{"formula": "PdGa2", "sg": "Fm-3m, No. 225", "xc": "Boltzmann equation in r2SCAN", "remark": "without scattering by electrons; metallic, and in good metals electrons carry most of the heat; the lattice part leaves out scattering by electrons, so may be too high", "r²SCAN Wiedemann-Franz electronic thermal conductivity κel at 300 K [W/m·K]": 57.00, "anisotropy factor κ_lat(max)/κ_lat(min) at T = 300 K from the BTE with the r2SCAN meta-GGA": 1.00, "lowest directional κL at 300 K (r2SCAN, phonon BTE) [W/m·K]": 1.77, "r2SCAN direction-averaged lattice thermal conductivity κL at 300 K [W/m·K]": 1.77}
{"formula": "Ge5Te6", "sg": "R-3m", "xc": "Boltzmann equation in r2SCAN+D4", "remark": "without scattering by electrons; metallic, and in good metals electrons carry most of the heat; the lattice part leaves out scattering by electrons, so may be too high", "r²SCAN Wiedemann-Franz electronic thermal conductivity κel at 300 K [W/m·K]": 6.90, "Tr(κL)/3 at 300 K from DFT (r2SCAN) and the Boltzmann transport equation [W/m·K]": 1.66}
{"formula": "ZrTe4", "sg": "P4/mcc, No. 124", "xc": "Boltzmann equation in r2SCAN", "remark": "without scattering by electrons; metallic, and in good metals electrons carry most of the heat; the lattice part leaves out scattering by electrons, so may be too high", "r²SCAN Wiedemann-Franz electronic thermal conductivity κel at 300 K [W/m·K]": 8.10, "anisotropy factor κ_lat(max)/κ_lat(min) at T = 300 K from the BTE with the r2SCAN meta-GGA": 1.62, "lowest directional κL at 300 K (r2SCAN, phonon BTE) [W/m·K]": 3.29, "Tr(κL)/3 at 300 K from DFT (r2SCAN) and the Boltzmann transport equation [W/m·K]": 3.96, "average lattice thermal conductivity at 300 K for a grain size of 50 nm (r2SCAN) [W/m·K]": 1.9}
{"formula": "CuGeAsTe", "sg": "R3m, No. 160", "xc": "HSE06", "remark": "without scattering by electrons; metallic, and in good metals electrons carry most of the heat; the lattice part leaves out scattering by electrons, so may be too high", "r²SCAN Wiedemann-Franz electronic thermal conductivity κel at 300 K [W/m·K]": 15.00, "phonon thermal conductivity along a at 300 K from the BTE with HSE06 force constants [W/m·K]": 12.88, "phononic thermal conductivity κph parallel to the crystallographic b axis at 300 K from the BTE at the HSE06 level [W/m·K]": 12.88, "lattice thermal cond. κ_latt ∥ c (T = 300 K, HSE06, Boltzmann eq.) [W/m·K]": 10.61, "isotopically pure mean κL at 300 K (HSE06, BTE) [W/m·K]": 12.46, "HSE06 BTE lattice thermal conductivity κL in the best-conducting direction at 300 K [W/m·K]": 12.88}
{"formula": "Ge3Te4", "sg": "R-3m, No. 166", "xc": "Boltzmann equation in the hybrid HSE06+D3", "remark": "without scattering by electrons; metallic, and in good metals electrons carry most of the heat; the lattice part leaves out scattering by electrons, so may be too high", "r²SCAN Wiedemann-Franz electronic thermal conductivity κel at 300 K [W/m·K]": 10.00, "ratio of κL along the most conductive direction to that along the least conductive at 300 K (Boltzmann transport, HSE06)": 2.42, "phonon thermal conductivity κph in the direction where it is lowest, from the Boltzmann equation with HSE06 at 300 K [W/m·K]": 1.37, "κl,avg (HSE06, T = 300 K) [W/m·K]": 2.66}
{"formula": "Mg3GaN", "sg": "Pm-3m, No. 221", "xc": "Boltzmann equation in r2SCAN", "remark": "without scattering by electrons; metallic, and in good metals electrons carry most of the heat; the lattice part leaves out scattering by electrons, so may be too high", "r²SCAN Wiedemann-Franz electronic thermal conductivity κel at 300 K [W/m·K]": 55.00, "anisotropy factor κ_lat(max)/κ_lat(min) at T = 300 K from the BTE with the r2SCAN meta-GGA": 1.00, "smallest principal value of the lattice thermal conductivity tensor at 300 K calculated with the r²SCAN functional [W/m·K]": 7.90, "Tr(κL)/3 at 300 K from DFT (r2SCAN) and the Boltzmann transport equation [W/m·K]": 7.93}